tetragonal InBN<sub>2</sub> in #115 by DFT (LDA) -> formation energy -0.3 eV/atom
orthorhombic IrBiS in #29 by DFT-PBEsol -> calculated lowest direct bandgap 0.916 eV
trigonal BaGaSb in #156 by DFT-r2SCAN (remark: doubtful: the gap is so narrow that the bands may be inverted) -> electron band mass 0.24 m₀
monoclinic Ag<sub>2</sub>Cu<sub>3</sub>Al<sub>2</sub> in #12, -3% uniaxial strain along [001], other dimensions held by DFT-r2SCAN (remark: without LO-TO splitting) -> highest Γ-point phonon frequency 292 cm⁻¹
ZrTi3Ta4Si4 in Amm2 by DFT-r2SCAN -> density 8.733 g/cm^3, mean NN distance 2.654 angstrom, cell parameter a 5.348 angstrom, unit-cell edge length b 5.348 angstrom, unit-cell parameter c 14.24 angstrom, average bond length from Zr to its 5 closest atoms 2.718 angstrom
Mg2CdBN3 in P63/mmc by DFT-PBEsol -> cell volume per atom 14 Å³ per atom
tetragonal CaTlN in #129 by MS-B86bl -> electronic density of states near the Fermi level (within about 0.2 eV) 0.140 states/eV per atom
hexagonal AuCoS<sub>2</sub> in #194 by DFT-PBEsol -> cell volume per atom 16 Å³ per atom
rhombohedral SrNiSi<sub>2</sub> in #166 by DFT-PBEsol -> C<sub>13</sub> 40.63 GPa, C<sub>33</sub> 118.2 GPa, C<sub>44</sub> 52.39 GPa, free-carrier plasma energy averaged over all directions 4.576 eV, basal-plane Drude plasma energy ħω_p 5.041 eV, c-axis Drude plasma frequency 3.465 eV
monoclinic Hf<sub>2</sub>TiSnS<sub>4</sub>Se<sub>4</sub> in #12 by optB88-vdW -> electronic density of states near the Fermi level (within about 0.4 eV) 0.178 states/eV per atom
YScAl2N4 in P2/m, +2.4% biaxial strain in the (001) plane by mBEEF -> E<sub>strain</sub> 17.99 meV/atom, direction-averaged in-plane stress σ<sub>ip</sub> (positive for tension) 11.42 GPa
La2SSeH2 in P-3m1 by PET-OMat-S (machine-learned potential) -> cell volume per atom 19 Å³ per atom